Calculated properties

orthorhombic SnMg2GeN4 (space group Pmn21), V_N^0 defect, N-rich
functional: r²SCAN+rVV10
ΔEf: 2.8 eV

413 MAX phase Ti4AlN3, V_Al^0 defect, Al-rich
functional: r2SCAN
ΔEf: 3.4 eV

monoclinic silver antimony sulfide (space group C2/c), V_S^0 defect, S-rich
functional: r²SCAN+rVV10
ΔEf: 1.5 eV

ilmenite-type nickel titanate, V_O^0 defect, O-rich
functional: r2SCAN
ΔEf: 5.3 eV

tetragonal Mn2TbGe2 (space group I4/mmm), V_Mn^0 defect, Mn-rich
functional: r2SCAN
ΔEf: 1.1 eV

Cu3Au-type PtNi3, V_Ni^0 defect, Ni-rich
functional: r2SCAN
ΔEf: 1.3 eV

half-Heusler MnCoSb (space group F-43m), neutral Co vacancy, Co-rich
functional: r2SCAN
ΔEf: 0.2 eV

orthorhombic SnS (tin monosulfide) (space group Pnma), V_S^0 defect, S-rich
functional: HSE06+D3
ΔEf: 2.6 eV

hexagonal GaFe3Ge2 (space group P6/mmm), V_Fe^0 defect, Fe-rich
functional: r2SCAN
ΔEf: 1.4 eV

monoclinic aluminum niobate, V_O^0 defect, O-rich
functional: HSE06
ΔEf: 5.8 eV

tetragonal Zn2CdMgS4 (space group I-42m), V_Zn^0 defect, Zn-rich
functional: r2SCAN
ΔEf: 4.7 eV

rhombohedral Ir3Sr2O8 (space group R-3m), V_O^0 defect, O-rich
functional: r2SCAN
ΔEf: 2.8 eV

orthorhombic HgCu2SiS4 (space group Pmn21), V_S^0 defect, S-rich
functional: HSE06
ΔEf: 2.1 eV

orthorhombic Zn5Pt6Mn (space group Cmmm), V_Zn^0 defect, Zn-rich
functional: r2SCAN
ΔEf: 1.8 eV

Li2CaSiO4 (space group I-42m), neutral O vacancy, O-rich
functional: r2SCAN
ΔEf: 6.5 eV

orthorhombic In2Ag3Ba2 (space group Cmcm), V_Ba^0 defect, Ba-rich
functional: r2SCAN
ΔEf: 2.1 eV